First-principles data

formula  case  theory  remark  areal density of contacts between nitrogen in the film and zirconium in the electrode [per nm²]  smallest interatomic separation between film-side N and electrode-side Zr [Å]  mean separation of film N and electrode Zr atoms in contact across the interface [Å]  areal density of contacts between aluminum in the film and zirconium in the electrode [per nm²]  smallest interatomic separation between film-side Al and electrode-side Zr [Å]  mean separation of film Al and electrode Zr atoms in contact across the interface [Å]
wurtzite-phase Al$_{0.67}$Sc$_{0.33}$N (0001) layer between two grounded Zr-terminated ZrN (111) contacts  ordered-alloy slab of 8 cation planes, minority cations forming zigzag chains, NaCl-structure ZrN strained to fit the slab, abrupt single-domain approximation, interface where the polarization points out of the slab  r²SCAN+rVV10  not checked against measurements  10.9  2.79  2.83  21.7  2.94  2.95
wurtzite-phase Al$_{0.75}$Sc$_{0.25}$N (0001) layer between two grounded Zr-terminated ZrN (111) contacts  ordered-alloy slab of 8 cation planes, minority cations forming zigzag chains, NaCl-structure ZrN strained to fit the slab, abrupt single-domain approximation, interface where the polarization points out of the slab  r²SCAN+rVV10  not checked against measurements  2.8  2.80  2.80  25.1  3.00  3.04